Compound & Symmetry & Case & Functional & Remark & Result \\
\hline
Co(iPr-dad)2 adsorbed on Si-terminated CoSi2(111) & - & iPr-dad: 1,4-diisopropyl-1,4-diazabutadiene & rev-vdW-DF2 & this method missed its lab check & adsorbate binding energy (negative = attractive) -1.50 eV; formation energy relative to Co(s), CH4(g), NH3(g) and H2(g) 14.52 eV \\
near-interfacial O_i defect in an a-SiO2/a-InGaZnO4 stack & - & distance to interface 2 = 1.6 Å, in a-SiO2, CN(O) = 2 at q = +2, CN(Si) = 2 at q = -2 & TASK & one site in one model; one charge is only metastable; its depth differs with its charge; the same calculation in HSE06 missed its lab check & (+2/+1) charge transition level above the VBM of amorphous InGaZnO4 -1.91 eV \\
TiSi2(111) (Strukturbericht C54, Si termination) with Ti on one top-plane Si site & - & lattice parameters a < b < c, Ti moves off the lattice site on relaxation & BEEF-vdW on rescaled rev-vdW-DF2 geometries & the same calculation in rev-vdW-DF2 missed its lab check on pure metals; the clean surface is partly reconstructed & substitution energy E_sub (Ti on the Si site, elemental solid reference states) 0.87 eV; segregation energy E_seg with respect to the same type of site at a depth of 4.4 Å (negative if this site is favoured) 0.07 eV \\
Pca2₁ ZrO2 with 25% Ti on the cation sites & - & stress-free, Zr24Ti8O64 SQS supercell, one configuration & r²SCAN+rVV10 & not checked against measurements & lattice parameter a 5.311 Å; lattice constant b 4.979 Å; c lattice parameter 5.035 Å \\
the reaction SiHI* → SiI* + H* on Si-terminated TaSi2(10-12) & - & - & rev-vdW-DF2 & not checked against measurements & reaction energy with each species adsorbed separately -0.29 eV \\
hafnium silicate (HfSiO4) & I4_1/amd & H interstitial next to F replacing O, q = 0 & r²SCAN & such values missed their lab check, which had only other elements & Hf 4f XPS binding energy shift from the pristine host (initial-state approximation, one atom 2.3 Å away from the defect center) 0.30 eV; Hf 4f XPS binding energy shift from the pristine host (initial-state approximation, one atom 2.5 Å away from the defect center) 0.15 eV; Hf 4f XPS binding energy shift from the pristine host (initial-state approximation, one atom 4.0 Å away from the defect center) -0.19 eV \\
monoclinic zirconium dioxide & P2_1/c & Mn replacing Zr, lowest-energy structure taken separately for each charge & HSE06 & the supercell may bias an open shell's anisotropy; not checked against measurements & minimum eigenvalue of the elastic dipole tensor P(q = -2), electron chemical potential at the VBM (positive for a defect that expands the host) -0.6 eV; intermediate principal component of the defect elastic dipole in charge state -2, Fermi energy at the valence-band maximum, positive for a defect that expands the host 2.7 eV; maximum principal elastic dipole, charge -2, E_F − E_VBM = 0 (positive for expansion) 9.7 eV \\
Cu4Se3Tl & P4/mmm & at the r2SCAN equilibrium geometry & LAK + Boltzmann transport with a constant mean free path & the same calculation in r2SCAN missed its lab check; the mean Hall coefficient's sign depends on the scattering that is assumed; so anisotropic that a polycrystal's value can lie far from the mean & ordinary Hall coefficient for B ∥ a and ω_cτ ≪ 1 at 295 K (R_H < 0 for electrons) 4.21 ×10⁻¹⁰ m³/C; initial slope dρ_H/dB of the ordinary Hall resistivity at 295 K for B ∥ c (negative if electron-like) 8.79 ×10⁻¹⁰ m³/C; low-field ordinary Hall constant at 295 K, averaged over field directions (positive if hole-like) 5.74 ×10⁻¹⁰ m³/C \\